First-principles data

According to DFT (r2SCAN), BiSbGeO5 (Cm) has a mean atomic volume of 14.6 A^3/atom.
According to hybrid DFT (HSE06), HfPb2 (Cmcm, orthorhombic) has an E_form of 0.07 eV atom⁻¹.
According to DFT (r2SCAN), CsK2ScP2O8 (P-3m1, trigonal) (uniaxially strained by +2.4% along [11-20]) (remark: without LO-TO splitting) has an ω_max(Γ) of 1160 1/cm.
At the hybrid DFT (HSE06) level, TaNi (P4/mmm, tetragonal) (using the TaPt cell parameters) shows a lowest zone-center optical phonon frequency (negative if imaginary) of 132.0 1/cm.
According to HISS, Tl2SCl6 (Immm, orthorhombic) (remark: doubtful) has an effective mass of electrons of 0.55 m_e.
According to DFT (r2SCAN), Al5N2As3 (Imm2, orthorhombic) (using the Ga5N2As3 cell parameters) (remark: without LO-TO splitting) has an ω_max(Γ) of 671 1/cm.
According to hybrid DFT (HSE06), TiZr3Pd2 (P4mm, tetragonal) has a density of states within about 0.4 eV of the Fermi energy of 0.564 states/eV per atom.
At the PET-MAD-S 1.6 (machine-learned potential) level, Hf2Si2TeSe (P4mm, tetragonal) shows a C44 of 43.04 GPa, a Poisson's ratio (Hill) of 0.159, a longitudinal wave velocity of the polycrystalline aggregate of 3.782 km/s, a v_t (polycrystal) of 2.409 km/s and a Debye temperature Θ_D from the average sound velocity of 287.2 K.